DFT-PBEsol gives PdLaSi (space group I41md, #109) a B_0 of 103 GPa.
DFT-PBEsol gives Mo6RuCo (space group Pm-3) a B_0 of 280 GPa.
DFT-PBEsol gives Ca4YScSe6 (space group C2/m) a B_0 of 62 GPa.
PET-OMat-S (machine-learned potential) predicts that GaRh2CaSi (space group I4mm, #107) has a B_0 of 99 GPa.
Stillinger-Weber (force field) predicts that Zn3HgTeS3 (space group Cm, #8) has a B_0 of 78 GPa.
DFT-HSE06 gives strontium nitride fluoride (space group Fd-3m, #227) a B_0 of 60 GPa.
DFT-PBEsol predicts that AuSc5 (space group C2/m, #12) has a B_0 of 64 GPa.
PET-OMat-S (machine-learned potential) gives Sn2Ge4Si3C3 (space group Cm, #8) a B_0 of 84 GPa.